Computed values

Within r2SCAN, the calcium iridium silicide Ca3Ir2Si3 (Pnma) is found to have a mean Bader basin volume (Ca) of 14.0 Å³, a mean Bader basin volume (Ir) of 29.3 Å³ and a mean Bader basin volume (Si) of 20.8 Å³.
ZnF2·2H2O (C2/m) was studied in r2SCAN+rVV10, where its mean Bader basin volume (Zn) equals 8.5 Å³, its mean Bader basin volume (O) equals 15.4 Å³, its mean Bader basin volume (H) equals 1.5 Å³ and its mean Bader basin volume (F) equals 13.5 Å³.
the rubidium silver palladium bromide Rb3Ag2PdBr9 (P-3m1) was studied in r2SCAN+rVV10, where its mean Bader basin volume (Rb) equals 29.1 Å³, its mean Bader basin volume (Ag) equals 17.1 Å³, its mean Bader basin volume (Pd) equals 15.3 Å³ and its mean Bader basin volume (Br) equals 34.1 Å³.
Within r2SCAN, intermetallic LaRh2Zn4 (P42/mnm) is found to have a mean Bader basin volume (La) of 20.8 Å³, a mean Bader basin volume (Rh) of 20.9 Å³ and a mean Bader basin volume (Zn) of 14.0 Å³.
Within r2SCAN+rVV10, the rubidium niobium sulfide RbNbS6 (Cc) is found to have a mean Bader basin volume (Rb) of 27.5 Å³, a mean Bader basin volume (Nb) of 11.5 Å³ and a mean Bader basin volume (S) of 26.3 Å³.
the yttrium nickel phosphide Y12Ni6P (Im-3) was studied in r2SCAN, where its mean Bader basin volume (Y) equals 20.1 Å³, its mean Bader basin volume (Ni) equals 25.7 Å³ and its mean Bader basin volume (P) equals 39.9 Å³.
Within r2SCAN, Ti4NiIr3 (I4/mmm) is found to have a mean Bader basin volume (Ti) of 9.2 Å³, a mean Bader basin volume (Ni) of 14.7 Å³ and a mean Bader basin volume (Ir) of 21.6 Å³.
the cerium aluminum germanide Ce2Al3Ge4 (Cmce) was studied in r2SCAN, where its mean Bader basin volume (Ce) equals 21.1 Å³, its mean Bader basin volume (Al) equals 10.2 Å³ and its mean Bader basin volume (Ge) equals 27.2 Å³.
Li2BaGeS4 (I-42m) was studied in r2SCAN, where its mean Bader basin volume (Li) equals 4.1 Å³, its mean Bader basin volume (Ba) equals 26.3 Å³, its mean Bader basin volume (Ge) equals 12.4 Å³ and its mean Bader basin volume (S) equals 33.5 Å³.
Within r2SCAN, Mg6RhPd (I4/mmm) is found to have a mean Bader basin volume (Mg) of 13.0 Å³, a mean Bader basin volume (Rh) of 39.1 Å³ and a mean Bader basin volume (Pd) of 32.0 Å³.
Within r2SCAN, intermetallic CuAl (P-6m2) is found to have a mean Bader basin volume (Cu) of 16.2 Å³ and a mean Bader basin volume (Al) of 10.3 Å³.
intermetallic MgAu6Zn12 (R-3) was studied in r2SCAN, where its mean Bader basin volume (Mg) equals 5.2 Å³, its mean Bader basin volume (Au) equals 21.8 Å³ and its mean Bader basin volume (Zn) equals 13.8 Å³.
the cobalt gallium arsenide Co5Ga2As (Pbam) was studied in r2SCAN, where its mean Bader basin volume (Co) equals 11.2 Å³, its mean Bader basin volume (Ga) equals 11.5 Å³ and its mean Bader basin volume (As) equals 13.9 Å³.
Ca6Sn2NSe (Fm-3m) was studied in r2SCAN+rVV10, where its mean Bader basin volume (Ca) equals 15.4 Å³, its mean Bader basin volume (Sn) equals 61.8 Å³, its mean Bader basin volume (N) equals 19.4 Å³ and its mean Bader basin volume (Se) equals 34.1 Å³.
intermetallic PdCu5Au6 (Cmmm) was studied in r2SCAN, where its mean Bader basin volume (Pd) equals 15.2 Å³, its mean Bader basin volume (Cu) equals 11.1 Å³ and its mean Bader basin volume (Au) equals 17.9 Å³.
intermetallic Pt2AuZn2 (P4/mbm) was studied in r2SCAN, where its mean Bader basin volume (Pt) equals 18.4 Å³, its mean Bader basin volume (Au) equals 19.3 Å³ and its mean Bader basin volume (Zn) equals 10.6 Å³.
CH2CoO3 (R-3) was studied in r2SCAN+U+rVV10, where its mean Bader basin volume (Co) equals 9.3 Å³, its mean Bader basin volume (H) equals 4.6 Å³, its mean Bader basin volume (C) equals 6.4 Å³ and its mean Bader basin volume (O) equals 14.8 Å³.
Within r2SCAN, the silver palladium telluride Ag2Pd14Te9 (I4/m) is found to have a mean Bader basin volume (Ag) of 17.2 Å³, a mean Bader basin volume (Pd) of 17.6 Å³ and a mean Bader basin volume (Te) of 23.0 Å³.
Within r2SCAN, RbFeVSe3 (P21/m) is found to have a mean Bader basin volume (Rb) of 27.7 Å³, a mean Bader basin volume (Fe) of 12.7 Å³, a mean Bader basin volume (V) of 10.8 Å³ and a mean Bader basin volume (Se) of 31.8 Å³.
intermetallic Pd12Au6Sn (R-3) was studied in r2SCAN, where its mean Bader basin volume (Pd) equals 15.3 Å³, its mean Bader basin volume (Au) equals 17.2 Å³ and its mean Bader basin volume (Sn) equals 15.1 Å³.
Within r2SCAN, Ca2Ga2GeO7 (P21) is found to have a mean Bader basin volume (Ca) of 12.6 Å³, a mean Bader basin volume (Ga) of 8.8 Å³, a mean Bader basin volume (Ge) of 8.0 Å³ and a mean Bader basin volume (O) of 15.8 Å³.
Within r2SCAN, Ca2MgPd3Al4 (P-4m2) is found to have a mean Bader basin volume (Ca) of 14.2 Å³, a mean Bader basin volume (Mg) of 7.0 Å³, a mean Bader basin volume (Pd) of 33.4 Å³ and a mean Bader basin volume (Al) of 15.2 Å³.
Within r2SCAN, the rubidium cobalt platinum sulfide Rb2Co2PtS4 (Fmmm) is found to have a mean Bader basin volume (Rb) of 27.4 Å³, a mean Bader basin volume (Co) of 13.5 Å³, a mean Bader basin volume (Pt) of 22.2 Å³ and a mean Bader basin volume (S) of 26.5 Å³.
Within r2SCAN+U, AgCuCd2F8 (P-1) is found to have a mean Bader basin volume (Ag) of 14.9 Å³, a mean Bader basin volume (Cu) of 10.1 Å³, a mean Bader basin volume (Cd) of 13.7 Å³ and a mean Bader basin volume (F) of 12.8 Å³.